First-principles data

formula, space group, case, functional, result
Sn3TeSe3, "P21/m, monoclinic", "(001)-oriented surface, film 11.6 angstroms in thickness", DFT-r2SCAN, average distance from each atom to its closest neighbor 2.750 Å; extent of the slab's atomic coordinates along the surface normal 8.909 Å; closest atom–atom distance 2.684 Å
Li2PbO3, -, "(010) film, about 14 Å thick, with Cr for the outermost Pb", DFT-PBEsol, average distance from each atom to its closest neighbor 1.925 Å; z_max − z_min of the atomic positions 14.59 Å; distance from a substituent to the closest unsubstituted atom of the slab 1.597 Å
CoSn, "P63/mmc, hexagonal", "(10-10)-oriented surface, film 13.3 angstroms in thickness", DFT-r2SCAN, average distance from each atom to its closest neighbor 2.503 Å; extent of the slab's atomic coordinates along the surface normal 11.66 Å; closest atom–atom distance 2.398 Å
LaBiTe, "Pnma, orthorhombic", "(100)-oriented surface, film 12.0 angstroms in thickness", DFT-r2SCAN, average distance from each atom to its closest neighbor 3.278 Å; extent of the slab's atomic coordinates along the surface normal 10.61 Å; closest atom–atom distance 3.099 Å
Au, Fm-3m, "(10-11) surface, 12.1 Å film", DFT-PBEsol, average distance from each atom to its closest neighbor 2.873 Å; extent of the slab's atomic coordinates along the surface normal 9.378 Å; closest atom–atom distance 2.865 Å
Pt4In, I4/m, "(100) surface, 9.4 Å film", DFT-r2SCAN, average distance from each atom to its closest neighbor 2.699 Å; extent of the slab's atomic coordinates along the surface normal 8.200 Å; closest atom–atom distance 2.637 Å
K3WS4, "I-43m, cubic", "(001)-oriented surface, film 19.0 angstroms in thickness", DFT-r2SCAN, average distance from each atom to its closest neighbor 2.570 Å; extent of the slab's atomic coordinates along the surface normal 17.80 Å; closest atom–atom distance 2.222 Å
Ti2Mo2Rh, I4/mmm, "(110) surface, 8.8 Å film", DFT-r2SCAN, average distance from each atom to its closest neighbor 2.588 Å; extent of the slab's atomic coordinates along the surface normal 6.577 Å; closest atom–atom distance 2.514 Å